transition-state theory on r²SCAN+rVV10 gives trimethylgallium adsorbed on a full inhibitor layer of aniline (bound by aniline + OH* → C6H6N* + H2O; 4.2 per nm²) on amorphous HfO2 with 6.7 OH per nm² (1.19 nm² cell, gas at 10 Pa) (remark: not checked against measurements; one patch of a glass that a learned potential made; with estimated vibrations) a log10 of the equilibrium fractional coverage by the intact molecule, ignoring reactions (250 °C) of -7.4.
transition-state theory on optB88-vdW//r²SCAN+rVV10 predicts that the reaction C4H10O3P* + H2O → BuPO3H2 + OH* at a full inhibitor layer of butylphosphonic acid (bound by BuPO3H2 → PC4H10O3* + ½ H2; 5.6 per nm²) on TiN (100), bare (1.78 nm² surface unit cell, gas-phase pressure of 10 Pa) (remark: r2SCAN+rVV10 missed its lab check on layers' densities and losses; a higher saddle may lie on the way) has a log10 of the reverse rate constant in s⁻¹ (250 °C) of 9.2 and a log10 of the reaction probability per collision (250 °C) of -19.4.
transition-state theory on optB88-vdW//r²SCAN+rVV10 predicts that (cyclopentadienyl)trimethoxohafnium adsorbed on a full inhibitor layer of acetic acid (bound by AcOH → C2H3O2* + ½ H2; 7.4 per nm²), less one molecule per cell, on bare W(110) surface (1.48 nm² surface unit cell) (remark: not checked against measurements; with estimated vibrations) has a log10 of the rate constant of molecular desorption in s⁻¹ (150 °C) of 12.6.
transition-state theory on optB88-vdW//r²SCAN+rVV10 gives H2 adsorbed on a full inhibitor layer of acetylacetone (enol) (bound by Hacac → C5H7O2* + H*; 2.6 per nm²) on bare C54-TiSi2(001) (1.57 nm² cell, gas at 10 Pa) (remark: r2SCAN+rVV10 missed its lab check on layers' densities and losses; the slab has a lower form) a log10 of the equilibrium fractional coverage by the intact molecule, ignoring reactions (250 °C) of -6.7.
transition-state theory on r²SCAN+rVV10 predicts that bis(ethylcyclopentadienyl)ruthenium adsorbed on a full inhibitor layer of (3-aminopropyl)triethoxysilane (bound by APTES → SiC9H22NO3* + H*; 1.7 per nm²), less one molecule per cell, on a-Si$_{3}$N$_{4}$ with 4.3 NH$_{2}$/nm² and 4.3 NH/nm² (1.16 nm² surface unit cell, gas-phase pressure of 10 Pa) (remark: not checked against measurements; one patch of a glass that a learned potential made; the slab has a lower form; with estimated vibrations) has a log10 of the equilibrium fractional coverage by the intact molecule, ignoring reactions (250 °C) of -3.6.
transition-state theory on r²SCAN+rVV10 gives the reaction hexyne → C6H10* (in which its C bonds to the surface's N; hexyne = 3-hexyne) on clean distorted cubic-phase TaN(100) (1.54 nm² surface unit cell, gas-phase pressure of 10 Pa) (remark: this method missed its lab check on sticking probabilities; a structure isn't fully relaxed; the ideal slab's distortion is peculiar to this cell; the product can fall back, so it assumes a further step that takes 1 s; with estimated vibrations) a log10 of the net rate per site in s⁻¹, ignoring competing reactions (150 °C) of -3.5, a log10 of the net rate per site in s⁻¹, ignoring competing reactions (250 °C) of -1.9, a log10 of the net rate per site in s⁻¹, ignoring competing reactions (350 °C) of -1.8 and a log10 of the net rate per site in s⁻¹, ignoring competing reactions (450 °C) of -1.8.
optB88-vdW//r²SCAN+rVV10 gives the reaction O-H* + RuCp2 → O-Ru(C5H5)* + CpH (RuCp2 = bis(cyclopentadienyl)ruthenium) on a-MoO$_{3}$ with 4.1 OH/nm² (Mo native oxide model) (1.46 nm² surface unit cell) (remark: r2SCAN+rVV10 missed its lab check on barriers; from a constrained structure, not a true saddle; its electronic state is in doubt; one patch of a glass that a learned potential made) a transition-state energy (relative to the separated reactants) of 0.74 eV.
transition-state theory on HSE06-D3(BJ)//r²SCAN+rVV10 gives the reaction O-H* + Ru(EtCp)2 → O-Ru(EtCp)* + EtCpH (Ru(EtCp)2 = bis(ethylcyclopentadienyl)ruthenium) at a full inhibitor layer of pivalic acid (bound by tBuCOOH + OH* → C5H9O2* + H2O; 2.8 per nm²), less one molecule per cell, on OH-terminated amorphous SiO$_{2}$ (4.1 OH nm⁻²) (1.45 nm² surface unit cell, gas-phase pressure of 10 Pa) (remark: not checked against measurements; an unconfirmed saddle; one patch of a glass that a learned potential made; the slab has a lower form; with estimated vibrations) a log10 of the reaction probability per collision (250 °C) of -20.5.
transition-state theory on r²SCAN+rVV10 gives the reaction [C6H5N]H* + NiCp2 → [C6H5N]Ni(C5H5)* + CpH (NiCp2 = bis(cyclopentadienyl)nickel) at a full inhibitor layer of aniline (bound by aniline → C6H6N* + ½ H2; 1.9 per nm²), less one molecule per cell, on bare Ru(0001) (1.57 nm² cell, gas at 10 Pa) (remark: not checked against measurements; a higher saddle may lie on the way; a spectator ligand has slipped on or left its metal; with estimated vibrations) a log10 of the prefactor of the reaction from the adsorbed state in s⁻¹ (250 °C) of 13.1 and a log10 of the rate constant of the reaction from the adsorbed state in s⁻¹ (250 °C) of -11.4.
transition-state theory on optB88-vdW//r²SCAN+rVV10 (no better than guessing on published processes) predicts that the initial uptake of RuO4 with no inhibitor on bare Ru(0001) versus α-cristobalite SiO2(101) with 4.9 Si-H per nm² (precursor at 10 Pa) (remark: r2SCAN+rVV10 missed its lab check on sticking probabilities; first steps on ideal surfaces, not a film's selectivity; this approach missed its lab check on selectivity; uptake on H-terminated cristobalite may be too low; uptake on Ru(0001) may be too high) has a log10 of the uptake rate on Ru(0001) over that on H-terminated cristobalite (150 °C) of 4.6, a log10 of the uptake rate on Ru(0001) over that on H-terminated cristobalite (250 °C) of 4.3 and a log10 of the uptake rate on Ru(0001) over that on H-terminated cristobalite (350 °C) of 4.1.
r²SCAN+rVV10 predicts that the reaction C5H14NSi* → CH3* + C4H11NSi* at a full inhibitor layer of (dimethylamino)trimethylsilane (bound by SiMe3(NMe2) → SiC5H14N* + ½ H2; 2.0 per nm²) on bare Co(0001) surface (1.47 nm² surface unit cell) (remark: this method missed its lab check on layers' densities and losses; the products may lie far above their lowest places) has a reaction energy (to the adsorbed products) of 0.10 eV.
r²SCAN+rVV10 predicts that the reaction Ta(NtBu)(NMe2)3 → C10H26N4Ta* + H* (by C-H scission; Ta(NtBu)(NMe2)3 = (tert-butylimido)tris(dimethylamido)tantalum) at a full inhibitor layer of (dimethylamino)trimethylsilane (bound by SiMe3(NMe2) → SiC5H14N* + ½ H2; 2.0 per nm²) on bare Mo(110) surface (1.54 nm² surface unit cell) has a reacting C-H distance at the transition state of 1.78 Å, a reacting H-Mo distance at the transition state of 1.92 Å and a reacting C-Mo distance at the transition state of 2.69 Å.
transition-state theory on r²SCAN+rVV10 predicts that TiBr4 adsorbed on a full inhibitor layer of butanethiol (bound by BuSH → C4H9S* + ½ H2; 6.1 per nm²) on bare Cu(111) surface (1.48 nm² surface unit cell, gas-phase pressure of 10 Pa) (remark: not checked against measurements; with estimated vibrations) has a log10 of the equilibrium fractional coverage by the intact molecule, ignoring reactions (400 °C) of -9.6.
transition-state theory on r²SCAN+rVV10 predicts that H2 adsorbed on a full inhibitor layer of butanethiol (bound by BuSH → C4H9S* + ½ H2; 5.4 per nm²) on bare Pt(111) surface (1.67 nm² surface unit cell, gas-phase pressure of 10 Pa) (remark: this method missed its lab check on layers' densities and losses; the reference surface relaxed to a lower form) has a log10 of the equilibrium fractional coverage by the intact molecule, ignoring reactions (250 °C) of -6.2.
r²SCAN+rVV10 predicts that tetrakis(ethylmethylamido)hafnium adsorbed on disordered RuO2 layer on Ru(0001), with 3.8 OH per nm² (a model of ruthenium's native oxide) (1.57 nm² cell) (remark: a lower, reacted state exists; includes a change of the surface's moments; includes a rearrangement of the surface; one patch of a glass that a learned potential made) has a shortest distance from the molecule's Hf to the surface's O of 2.17 Å, a shortest distance from the molecule's N to the surface's Ru of 2.02 Å, an elongation of the molecule's most stretched Hf-N bond on adsorption of 18 % and a net Bader charge of the adsorbed molecule of 0.94 e.
rev-vdW-DF2//r²SCAN+rVV10 gives HfCl4 adsorbed on a full inhibitor layer of butanethiol (bound by BuSH + OH* → C4H9S* + H2O; 5.5 per nm²) on hydroxylated (0001) surface of wurtzite ZnO with 5.6 bridging OH groups per nm² (1.44 nm² surface unit cell) (remark: not checked against measurements; the polar slab has an unscreened field) a molecular adsorption energy (negative if bound) of -0.29 eV.